Simulation summary

[DFT-LDA] ScMnGe (P4/nmm): net moment = 0.7 μB per atom
[DFT-LDA] PdF4 (Fdd2), (100) surface, 11.5 Å film: work function = 8.9 eV
[r2SCAN meta-GGA] orthorhombic SrSnO3 (Pnma), P substituting for O (5-fold site), 1 in 24: net spin moment of the cell = 1 μB, largest spin moment on one atom = 0.478 μB
[mBEEF] La4PdSeO2 (P2/m): density of states within about 0.4 eV of the Fermi level = 0.546 states/eV per atom
[DFT (PBEsol)] Pd3In (Pm-3m), ruthenium substituting for indium, 1 of 8 replaced: density of states within about 0.4 eV of the Fermi level = 0.776 states/eV per atom, spin polarisation near the Fermi level = 1.54 %, largest spin moment on one atom = 1.217 μB
[DFT (PBEsol)] Mg3RhPt2 (P-3m1), calcium substituting for magnesium (next to 4 Pt and 4 Rh), 1 of 24 replaced: density of states within about 0.4 eV of the Fermi level = 0.251 states/eV per atom
[r2SCAN meta-GGA] Nb2C (P-3m1), As substituting for Nb, 1 in 18: lattice constant a = 3.114 Å, lattice constant c = 5.061 Å, mean distance from the doped site to its 3 nearest neighbours = 2.614 Å, change in volume per atom = 0.423 %
[HSE06 hybrid DFT] V2AlC MAX phase, copper substituting for aluminum, 12.5% Cu substitution: density of states within about 0.4 eV of the Fermi level = 0.423 states/eV per atom
[DFT-LDA] (11-20) Sc2InSe surface (R-3m), film thickness 3.6 Å: work function = 3.8 eV
[DFT (PBEsol)] B4As3P (P-43m): energy of formation = -0.1 eV per atom
[HSE06 hybrid DFT] (1 1 0) Zr3AuC surface (Cmcm), film thickness 6.5 Å: work function = 3.1 eV
[HSE06 hybrid DFT] Sr2Sc2O5 (C2/m), neutral oxygen interstitial, 36-atom host supercell: largest shift of a host atom = 0.311 Å
[HSE06 hybrid DFT] Ge2SbSe3 (P-1), aluminum substituting for germanium (3-fold site), 1 of 12 replaced: density of states within about 0.4 eV of the Fermi level = 0.172 states/eV per atom
[PBEsol+U] CsMnBr3 (P6_3/mmc) (remark: not the ground state): largest spin moment on one atom = 4.591 μB [observed: ordered moment 3.5 μB (CsNiCl3 type, for Mn, 4.5 K)]
[HSE06 hybrid DFT] (1 0 0) V5Cr surface (Cmmm), film thickness 8.3 Å: work function = 4.7 eV
[r2SCAN meta-GGA] La5Ga2Sn (I4/mcm), neutral interstitial hydrogen, 32-atom host supercell: largest shift of a host atom = 0.262 Å